DFT results

Tl2HgGeSe4 in I-42m by r2SCAN+rVV10 shifted to the HSE06 gap → refractive index at long wavelengths 3.06, electronic permittivity 9.39, refractive index at 589 nm 3.81, birefringence at long wavelengths 0.152, birefringence at 589 nm 0.046, onset of direct absorption at 1 per μm 1.68 eV
LiNpTi2O8 in C2/m by r2SCAN shifted to the HSE06 gap → refractive index at long wavelengths 2.32, electronic permittivity 5.36, refractive index at 589 nm 2.44, birefringence at long wavelengths 0.130, birefringence at 589 nm 0.170, onset of direct absorption at 1 per μm 2.71 eV